reaction Cu(hfac)(vtms)(g) + 11/6 [AlH(CH3)2]3(g) → CuAl2(s) + AlH2(hfac)(g) + 5/2 Al(CH3)3(g) + vtms(g) + 7/2 CH4(g), hfac: hexafluoroacetylacetonate, vtms: vinyltrimethylsilane, SiC5H12
functional: ωB97M(2) with measured sublimation enthalpies and rev-vdW-DF2's formation energy of the solid
remark: the same calculation in ωB97M-V missed its lab check
reaction enthalpy at 298 K: -1.03 eV

the aqueous cleavage of the Si-Si bond of SiH(OH)-Si on an edge of a ten-atom cage cut from silicon and capped with H, as on a (100) face (a cluster model of silicon) by HF with H3O⁺, 3 further explicit waters, etchant at 1 mol/L, its parts already together, a second alternative to the lowest path found, direct path with no adduct
functional: PBE0-D3(BJ)/SMD//B3LYP-D4
remark: this method missed its lab check
Gibbs energy barrier at 25 °C (largest rise from the reactants or any minimum reached first): 108.2 kJ/mol

WS2 (P63/mmc, No. 194), 2H polytype, in shear on (0001) along [1-100], other stresses relaxed
functional: r2SCAN+rVV10
strain energy (at 1.4% shear strain): 0.2 meV/atom
strain energy (at 2.4% shear strain): 0.5 meV/atom
strain energy (at 3% shear strain): 0.8 meV/atom
strain energy (at 3.5% shear strain): 1.0 meV/atom
strain energy (at 4.4% shear strain): 1.6 meV/atom
strain energy (at 5.2% shear strain): 2.1 meV/atom

gaseous Zr(tBu)(OMe)3, name: (tert-butyl)trimethoxozirconium
functional: binary-encounter-Bethe (BEB) theory on G0W0 levels//ωB97X-D3(BJ)
remark: not checked against measurements
electron-impact ionization rate coefficient (Maxwellian electrons, kT = 2 eV): 1e-15 m³/s
electron-impact ionization rate coefficient (Maxwellian electrons, kT = 3 eV): 7.3e-15 m³/s
electron-impact ionization rate coefficient (Maxwellian electrons, kT = 5 eV): 4.4e-14 m³/s
electron-impact ionization rate coefficient (Maxwellian electrons, kT = 10 eV): 2.2e-13 m³/s

theta-Al2O3, He hopping between interstitial positions, path: the lowest for long-range travel along one line, charge 0
functional: r²SCAN
remark: not checked against measurements
migration barrier: 0.85 eV
migration volume (positive if pressure raises the barrier): 2.4 Å³
slope of the migration barrier with tensile biaxial strain in the (001) plane: -67 meV/%
slope of the migration barrier with tensile strain under uniaxial stress along [100]: -22 meV/%

a-GaZnO (Ga:Zn = 5:1), O atom (bonded to 3 Ga; 3.92 Å from the defect) at an O vacancy (charge +2; the missing O was bonded to 3 Ga; nearest metals Ga at 1.9 Å, Ga at 2.6 Å, Ga at 2.8 Å, Ga at 3.0 Å and Ga at 3.0 Å)
functional: LAK on r2SCAN geometries
remark: such values missed their lab check; a learned potential made the glass; includes a lasting rearrangement of the glass
quadrupole coupling C_Q of ¹⁷O: 4.80 MHz

CH3NH2 adsorbed on the Pt(111) surface
functional: detailed balance with unit sticking on RPBE//rev-vdW-DF2
remark: the same calculation in rev-vdW-DF2 missed its lab check on binding energies
log10 of the desorption rate constant in s⁻¹ (200 °C): 10.8
log10 of the desorption rate constant in s⁻¹ (300 °C): 11.8
log10 of the desorption rate constant in s⁻¹ (400 °C): 12.5

Ta2AlC (P63/mmc, No. 194), B hopping between interstitial positions, at rest B takes a site of C and pushes that atom out
functional: PBEsol on rescaled r2SCAN geometries
remark: not checked against measurements; the lowest interstitial has a host atom off its site, which may take a high barrier to reach; in the undisturbed crystal it would dissolve less, bind to vacancies more strongly and perhaps move faster; reaching this path from the most stable site may cost more
migration barrier for diffusion within the (001) plane (without zero-point energy): 1.09 eV
migration barrier for diffusion within the (001) plane (with zero-point energy from r2SCAN): 1.04 eV

3C-SiC (F-43m, No. 216), Cl on the C site (Cl(C)), net spin 1 μB at charge +2 and 0 μB at charge +1
functional: HISS
mass-weighted displacement ΔQ between the charge states (+2/+1): 0.28 amu^½ Å
largest displacement of an atom between the charge states (+2/+1): 0.02 Å

Ni (Fm-3m, No. 225), interstitial P atom (P(i)), ferromagnetic, under 1 bar each of PH3 and H2, if no compound forms
functional: RPBE
remark: not checked against measurements
log10 of the solubility in P atoms per host atom (100 °C): -15.3
log10 of the solubility in P atoms per host atom (400 °C): -8.3
log10 of the solubility in P atoms per host atom (800 °C): -4.9

amorphous indium gallium zinc oxide with an atomic ratio of In:Ga:Zn = 2:1:1, O atom (bonded to 1 In, 1 Ga and 1 Zn; 3.73 Å from the defect) at an O vacancy (charge +2; the missing O was bonded to 1 In, 2 Ga and 1 Zn; nearest metals Ga at 2.1 Å, Ga at 2.3 Å, In at 2.7 Å, Ga at 3.0 Å and Zn at 3.0 Å)
functional: r²SCAN
remark: such values missed their lab check; a learned potential made the glass; includes a lasting rearrangement of the glass
quadrupole coupling C_Q of ¹⁷O: 4.86 MHz
field-gradient asymmetry η: 0.48

cassiterite (SnO2), Hg on the Sn site (Hg(Sn)), charge +1, spin 1/2, about C2h symmetry, nucleus: O with 1 Hg at 2.05 Å and 2 Sn at 2.09 to 2.13 Å, 2.65 Å from the atom with the most spin, mean of 2 alike
functional: PBEsol on HSE06 geometries
isotropic ¹⁷O hyperfine coupling a: -7.36 MHz
axial ¹⁷O hyperfine coupling b (A∥ = a + 2b): -7.18 MHz
net spin on the atom (in its Voronoi cell): 0.041 electrons

reactant-side complex (gas-phase protolysis, Ti(NH2)2Cl2 + NH3 → Ti(NH2)3Cl + HCl), singlet
functional: PW6B95-D3(BJ)//ωB97X-D3(BJ)
remark: not checked against measurements
enthalpy at 298 K relative to the separated reactants: -55.9 kJ/mol

W (Pm-3n, No. 223), vacancy-assisted Cr migration, on W's site, paired with a vacancy of W
functional: PBEsol on r2SCAN geometries
remark: not checked against measurements
migration barrier (along [100]): 2.68 eV
upper bound on the migration barrier (in all three dimensions): 2.68 eV
top of the highest hop in which the guest moves (above the lowest guest-vacancy pair): 2.68 eV
solute-vacancy binding energy (positive if they attract): -0.04 eV

BiSbTe3 (P2/m, No. 10), Cd on the Bi site (Cd(Bi)), an ordered alloy
functional: DD-RSH-CAM + a hydrogenic model with r2SCAN's band mass
remark: an unsure finite-size correction; spin-orbit coupling matters here, and is left out; this method missed its lab check
transition level above valence band (0/-1): 0.00 eV
transition level below conduction band (0/-1): 0.47 eV

Ta interstitial in a-Al2O3, charge +2, mean over cells' lowest sites
functional: r²SCAN
remark: a learned potential made the glass
Bader charge of Ta: 1.75 e
net spin moment: 1 μB

monoclinic ZrO2 (P21/c, No. 14), Y on the Zr site (Y(Zr)), net spin 2 μB at charge +1 and 1 μB at charge 0, in a metastable form at charge +1
functional: DD-r2SCAN
remark: the same atoms are lower as another defect; the host itself traps this carrier about as well
transition level above valence band (+1/0): 0.66 eV
transition level below conduction band (+1/0): 5.35 eV

one Ge atom inserted into a silicon-rich a-SiN:H network containing 13% hydrogen, charge +4, Fermi level at mid-gap, mean over cells' lowest sites
functional: HSE06 on r2SCAN geometries
remark: not checked against measurements; the glass is a bond-switching model
solution energy (against a free Ge atom): 3.48 eV

amorphous InGaZnO4 of low density (4.75 g/cm³), Ga atom (bonded to 4 O; 3.02 Å from the defect) at an O vacancy holding one H (charge +1; as H on metal; the missing O was bonded to 2 In and 1 Ga; nearest metals Ga at 1.7 Å, In at 2.2 Å, In at 2.3 Å, Ga at 3.0 Å and Zn at 3.1 Å)
functional: HSE06 on r2SCAN geometries
remark: such values missed their lab check; a learned potential made the glass
quadrupole coupling C_Q of ⁷¹Ga: 16.7 MHz

(Be, Ti) co-doped layered hexagonal GaN with 12.5% Be and 12.5% Ti on the cation sites, layers held flat, stress-free, one quasi-random Ga36Be6Ti6N48 cell
functional: DFT-LDA
remark: not checked against measurements
energy relative to the wurtzite phase: 327.4 meV per formula unit

wurtzite AlN, Mn on the Al site (Mn(Al)), charge 0, spin 2, about C3v symmetry, nucleus: Al with 4 N at 1.89 to 1.92 Å, 4.93 Å from the atom with the most spin
functional: HSE
quadrupole coupling eQVzz/h of ²⁷Al: 2.79 MHz
field-gradient asymmetry η: 0.00
net spin on the atom (in its Voronoi cell): 0.000 electrons

amorphous indium gallium zinc oxide with an atomic ratio of In:Ga:Zn = 1:3:2, Ga atom (bonded to 4 O; 1.89 Å from the defect) at an O vacancy (charge +2; the missing O was bonded to 1 In, 1 Ga and 2 Zn; nearest metals Ga at 1.9 Å, Zn at 2.3 Å, Zn at 2.3 Å, In at 2.8 Å and Zn at 3.4 Å)
functional: r²SCAN
remark: not checked against measurements; a learned potential made the glass; without the cell's charged background, about 0.2 eV higher per unit of positive charge; with the core hole its sign may differ
initial-state Ga 1s binding-energy shift (relative to its element's mean in the defect-free film): 0.73 eV
initial-state Ga 1s binding-energy shift (relative to the same atom without the defect): 0.15 eV

clean β-Si3N4(0001) surface, C atom (bonded to 3 H and C; 2.3 Å above the adsorbate-free surface's top heavy atom) of intact adsorbed SiH2(NEt2)2, coverage 0.67 per nm²
functional: HSE06 ΔSCF on r2SCAN+rVV10 geometries
remark: not checked against measurements; the surface is metastable, as it has a lower form; partly dissociated, with a bond stretched by over 18%; at best metastable, as a reacted form is lower
core-level C 1s binding-energy shift (relative to C bonded to 3 H and C in gaseous SiH2(NEt2)2): -0.26 eV

bare Co(0001), ordered monolayer of the sulfonic acid C10H5F17O3S (R-SO3H → RSO3* + ½ H2, R = 1H,1H,2H,2H-perfluorodecyl), 3.81 molecules per nm², 2 per cell
functional: rev-vdW-DF2
remark: this kind of calculation missed its lab check; such changes were mostly too negative
change in work function on coating: -0.52 eV